DFT results

Within DD-PBE0 on HSE06 geometries, Cu(Si) in zinc blende silicon carbide (3C polytype, charge +1, spin 1, about C3v symmetry, nucleus: Si with 4 C at 1.87 to 1.89 Å, 3.11 Å from the atom with the most spin, mean of 6 alike) (remark: the isotropic part lacks core polarization) is found to have an isotropic hyperfine constant a(²⁹Si) of 5.84 MHz and an axial component b of the ²⁹Si hyperfine tensor (A∥ = a + 2b) of -0.77 MHz.